Calculated properties

r2SCAN ΔSCF on r2SCAN+rVV10 geometries gives a surface Ge atom (bonded to 2 Ge, and to 2 O of the adsorbate; 0.7 Å below the adsorbate-free surface's top heavy atom; one of 2 alike) beside reacted O2 (split into 2 × O (on Ge)) on pristine p(2×2)-reconstructed Ge(100) with buckled dimers (surface coverage 0.78 nm⁻²) (remark: a 3p hole stands in for the 3d one; other products may be lower) a Ge 3d5/2 binding energy (referenced to the vacuum level of the adsorbate-free surface, calibrated to one measured line) of 34.59 eV, a Ge 3d5/2 binding energy shift relative to the substrate peak of 0.79 eV, an initial-state Ge 3d5/2 chemical shift referenced to the substrate signal of 0.36 eV and a final-state term of ΔEB(Ge 3d5/2) relative to the substrate peak of 0.43 eV.